RbMo3Se3 (P63/m, hexagonal), (10-10)-oriented surface, 8.0 Å slab
functional: PBEsol
workfunction: 2.81 eV

CaYIr (F-43m, cubic), (110)-oriented surface, 21.4 Å slab
functional: vdW-DF-cx
workfunction: 2.34 eV

SrRh2Bi2 (P21/m, monoclinic), (010)-oriented surface, 7.1 Å slab
functional: r2SCAN
workfunction: 3.80 eV

Np2Ni2In (P4/mbm, tetragonal), (100)-oriented surface, 3.5 Å slab
functional: PBEsol
remark: not the ground state
workfunction: 2.93 eV

Pd3Ge (Pnma), (010) surface, 3.9 Å film
functional: r²SCAN+SOC
workfunction: 4.46 eV

NbRuRhAl (P4mm, tetragonal), (110)-oriented surface, 8.5 Å slab
functional: r²SCAN+SOC
workfunction: 4.41 eV

Sr2MgPt2Sn3 (Cm, monoclinic), (010)-oriented surface, 11.1 Å slab
functional: PBEsol
workfunction: 3.72 eV

BaPt2As2 (I4/mmm, tetragonal), (100)-oriented surface, 8.9 Å slab
functional: r²SCAN+SOC
workfunction: 3.95 eV

NaLiTa2S4 (P-3m1, trigonal), (10-10)-oriented surface, 11.6 Å slab
functional: r2SCAN
workfunction: 4.40 eV

CaFeO2Cl (C2/m, monoclinic), (100)-oriented surface, 4.7 Å slab
functional: PBEsol
remark: not the ground state
workfunction: 4.94 eV

SrMgAgZn (R3m, rhombohedral), (11-20)-oriented surface, 9.3 Å slab
functional: PBEsol
workfunction: 3.39 eV

MgTiNi (P4/nmm, tetragonal), (100)-oriented surface, 4.5 Å slab
functional: PBEsol
workfunction: 3.77 eV

MoIr, (110) slab, approximately 10 Å thick, {100} in cubic notation
functional: PBEsol+SOC
workfunction: 4.74 eV

LaNi4Si2 (I4/mcm, tetragonal), (101)-oriented surface, 7.7 Å slab
functional: HSE06
workfunction: 3.42 eV

PdCrO4 (I41md), (110) surface, 8.9 Å film
functional: PBEsol
workfunction: 6.22 eV

SrBiAs (Cmcm, orthorhombic), (001)-oriented surface, 10.8 Å slab
functional: PBEsol
workfunction: 3.64 eV

La3RhAu, (110) film, about 12 Å thick (on the ordered crystal's own axes), with Lu for the outermost La
functional: HSE12
workfunction: 3.04 eV

ScRuPtSn (I-4m2, tetragonal), (100)-oriented surface, 6.4 Å slab
functional: optB88-vdW
workfunction: 4.29 eV

SrPtIn (P213, cubic), (001)-oriented surface, 10.5 Å slab
functional: r2SCAN
workfunction: 3.56 eV

SrCaAuN (Cmcm, orthorhombic), (001)-oriented surface, 9.8 Å slab
functional: rMS-RPBEl
remark: doubtful
workfunction: 2.80 eV

Cr4Fe (C2/m), (001) surface, 9.5 Å film
functional: PBEsol
workfunction: 4.12 eV

SrPt2CuSi2, (10-10) slab, with a thickness of about 11 Å, orientation given in the ordered crystal's own axes
functional: HSE06
workfunction: 4.55 eV

HfTi2Al4 (I4/mmm), (101) surface, 12.4 Å film
functional: r2SCAN
workfunction: 4.50 eV

YRhSb (F-43m, cubic), (110)-oriented surface, 9.1 Å slab
functional: N12
workfunction: 3.14 eV